Crystal  Case  Functional  Remark  Result
freestanding (111)-oriented Hf₀.₅Zr₀.₅O₂ thin film 5 cation layers thick, cut from the ferroelectric orthorhombic Pca2_1 phase  polar axis c, Hf and Zr in alternate planes, 1×2 cell, with 1 × (OH⁻ added on the positive face and H⁺ added on the negative face) per 91 Å² cell  r2SCAN on r2SCAN+rVV10 geometries  not checked against measurements  ΔE_bulk of the parent phase relative to the m-phase (P21/c) 54.6 meV per cation
freestanding (011)-oriented HfO₂ thin film 8 cation layers thick, cut from the ferroelectric orthorhombic Pca2_1 phase  polar axis c, with 1 HCl taken up on each face per 37 Å² cell  one-shot HSE06 on r2SCAN+rVV10 orbitals and geometries  not checked against measurements  ΔE_bulk of the parent phase relative to the m-phase (P21/c) 71.9 meV per cation
freestanding (111)-oriented ZrO₂ thin film 5 cation layers thick, cut from the ferroelectric orthorhombic Pca2_1 phase  polar axis c, with 4 × (O added as a peroxide) on each face per 46 Å² cell  PBEsol on r2SCAN+rVV10 geometries  not checked against measurements  ΔE_bulk of the parent phase relative to the m-phase (P21/c) 52.3 meV per cation; vacuum level difference between the polar faces (positive minus negative) -1.09 eV